At the r²SCAN level, an O atom (bonded to 3 In and 1 Ga; 2.77 Å from the defect) at an O vacancy holding one H (charge -1; as H on metal; the missing O was bonded to 4 In; nearest metals In at 2.0 Å, In at 2.5 Å, In at 2.5 Å, Ga at 2.7 Å and In at 3.2 Å) in amorphous indium gallium zinc oxide with an atomic ratio of In:Ga:Zn = 10:1:1 (remark: not checked against measurements; a learned potential made the glass; it may ionize in a larger cell; metals trap two of the electrons, and in HSE06 such forms are almost never as stable as charge +1; includes a lasting rearrangement of the glass; without the cell's charged background, about 0.2 eV higher per unit of positive charge; with the core hole its sign may differ) shows an initial-state oxygen 1s core-electron binding energy minus its mean value in the film without defects of -0.32 eV and an initial-state O 1s core-level binding energy shift relative to the same atom in the defect-free structure of -0.26 eV.
At the r²SCAN level, an O atom (bonded to 1 In and 3 Zn; 3.05 Å from the defect) at two interstitial H from a split H2 (charge 0; as one H on metal and a hydroxyl; the metals nearest to either H are Zn at 1.6 Å, Zn at 2.4 Å, Zn at 2.4 Å, Zn at 2.5 Å and In at 2.6 Å) in indium zinc oxide (amorphous, 1 In per 2 Zn) (remark: not checked against measurements; a learned potential made the glass; with the core hole its sign may differ) shows an initial-state oxygen 1s core-electron binding energy minus its mean value in the film without defects of -0.09 eV and an initial-state O 1s core-level binding energy shift relative to the same atom in the defect-free structure of -0.14 eV.